Sc on Hf's site next to interstitial H in HfZrO4 (Pc) (polar orthorhombic phase, Hf and Zr in alternate (001) planes, charge -1, spin 1/2, about C1 symmetry, nucleus: O with 1 H at 1.00 Å, 1 Sc at 2.16 Å, 1 Zr at 2.24 Å and 1 Hf at 2.28 Å, 3.42 Å from the atom with the most spin) was studied in PBEsol on HSE06 geometries (remark: this charge is never the stable one), where its ¹⁷O hyperfine coupling (A_xx + A_yy + A_zz)/3 equals -68.9 MHz, its ¹⁷O anisotropic HFCC A_aniso (A∥ = A_iso + 2A_aniso) equals -8.39 MHz, its oxygen-17 quadrupole coupling constant (QCC) equals -5.86 MHz and its net unpaired spin inside the atomic Voronoi polyhedron equals 0.054 electrons.

Within r²SCAN on HSE06 geometries, the Ga–Mg complex (GaAl–MgAl) in theta-Al2O3 (C2/m) (charge +1, spin 1, on the Al site with 4 O at a mean 1.77 Å and the Al site with 6 O at a mean 1.93 Å, about C1 symmetry, nucleus: O with 3 Al at 1.77 to 1.87 Å, 5.03 Å from the atom with the most spin) (remark: in a test radical the isotropic part was over 25% off the all-electron value) is found to have a ¹⁷O hyperfine coupling (A_xx + A_yy + A_zz)/3 of -6.76 MHz and a ¹⁷O anisotropic HFCC A_aniso (A∥ = A_iso + 2A_aniso) of -6.50 MHz.